orthorhombic Nb2Al3Pt3 (space group Pmmn, #59)
functional: HSE06 hybrid DFT
density of states within about 0.4 eV of the Fermi level: 0.458 states/eV per atom
shear modulus (Hill average): 85.31 GPa
Young's modulus (Hill average): 222.2 GPa
Poisson's ratio (Hill average): 0.302
longitudinal speed of sound in a polycrystal: 5.151 km/s
transverse speed of sound in a polycrystal: 2.742 km/s

YFe4Ni8 (space group C2/m)
functional: HISS
density of states within about 0.4 eV of the Fermi level: 0.157 states/eV per atom
spin polarisation near the Fermi level: 45.92 %
largest spin moment on one atom: 3.430 μB

tetragonal HfTi5C3N3 (space group P4mm, #99), neutral missing N atom (v_N) (site 2 of 3), 48 atoms per supercell
functional: r2SCAN meta-GGA
density of states within about 0.4 eV of the Fermi level: 0.305 states/eV per atom

VMo2TaS8 (space group Pmm2), W substituting for Mo (site 2 of 2), 1 in 4
functional: HSE06 hybrid DFT
density of states within about 0.4 eV of the Fermi level: 0.292 states/eV per atom

hexagonal Nb2Mo2AlC3 (space group P6_3/mmc, #194), Al-site Cd (Cd_Al), Cd doping level: 16.7%
functional: r2SCAN meta-GGA
density of states within about 0.4 eV of the Fermi level: 0.416 states/eV per atom

orthorhombic TiTaRu2 (space group Cmmm, #65), Ti-site vanadium (site 2 of 2), 1/6 substitution
functional: SCAN+rVV10
density of states within about 0.4 eV of the Fermi level: 0.819 states/eV per atom

cubic K2TaSnO6 (space group Fm-3m, #225)
functional: HISS
density of states within about 0.4 eV of the Fermi level: 0.406 states/eV per atom

hexagonal Sc3Zn4Sn2 (space group P-62m, #189)
functional: DFT (PBEsol)
density of states within about 0.4 eV of the Fermi level: 0.450 states/eV per atom
shear modulus (Hill average): 51.71 GPa
Young's modulus (Hill average): 129.4 GPa
elastic constant C11: 139.0 GPa
elastic constant C12: 54.54 GPa
elastic constant C13: 62.87 GPa

tetragonal Mn8Si (space group I4/mmm, #139)
functional: r2SCAN meta-GGA
remark: doubtful: the cells may be in different spin or electronic states, so their differences needn't come from the stated change
density of states within about 0.4 eV of the Fermi level: 1.137 states/eV per atom

Cu2Sb-type MnAlGe (space group P4/nmm)
functional: HSE06 hybrid DFT
density of states within about 0.4 eV of the Fermi level: 0.319 states/eV per atom
spin polarisation near the Fermi level: -33.46 %
largest spin moment on one atom: 3.352 μB
measured: ordered moment = 1.7 μB (Cu2Sb type, for Mn, M(I) site)

rhombohedral RbDyO2 (space group R-3m, #166), Dy-site La (La_Dy), 1/7 substitution
functional: DFT (PBEsol)
density of states within about 0.4 eV of the Fermi level: 0.958 states/eV per atom
spin polarisation near the Fermi level: -100 %
net spin moment of the cell: 30 μB
largest spin moment on one atom: 4.827 μB

Ba4La3YTe8 (space group R-3m), neutral Ba vacancy (site 2 of 2), 32-atom cell
functional: r2SCAN meta-GGA
density of states within about 0.4 eV of the Fermi level: 0.462 states/eV per atom

triclinic Rh3Sn4 (space group P-1, #2)
functional: BEEF-vdW
density of states within about 0.4 eV of the Fermi level: 0.525 states/eV per atom

cubic Ba4Cu3O6Se (space group Im-3m, #229), neutral interstitial O (O_i), 28 atoms per supercell
functional: r2SCAN+D3(BJ)-ATM
density of states within about 0.4 eV of the Fermi level: 0.149 states/eV per atom

CaNi4Si6 (space group I-42m)
functional: DFT (PBEsol)
density of states within about 0.4 eV of the Fermi level: 0.361 states/eV per atom
shear modulus (Hill average): 67.57 GPa
Young's modulus (Hill average): 174.4 GPa
elastic constant C11: 234.2 GPa
elastic constant C12: 89.46 GPa
elastic constant C13: 82.48 GPa

tetragonal Ag8Ga (space group I4/mmm, #139)
functional: DFT-LDA
density of states within about 0.4 eV of the Fermi level: 0.279 states/eV per atom